Computed values

| compound | symmetry | system | functional | result |
|---|---|---|---|---|
| wurtzite aluminum monophosphide(11-20) slab | - | 11.6 Å thick | revTPSS | valence band maximum below the vacuum level 5.79 eV |
| Ti3MoCo2 | P4/mmm | - | r2SCAN meta-GGA | ΔEf -0.23 eV per atom |
| TaTe4I | P-1, #2 | - | DFT-LDA | calculated minimum vertical band gap 0.595 eV |
| Mn2Ni5Ge | Pbam, #55 | Co-for-Ni substitution (site 3 of 3), on 1 of 20 sublattice sites | r2SCAN meta-GGA | length of lattice vector a 5.026 Å; unit-cell edge length b 9.978 Å; lattice parameter c 3.710 Å; avg. dopant–NN distance (12 neighbors) 2.546 Å; relative change in mean atomic volume 0.044 % |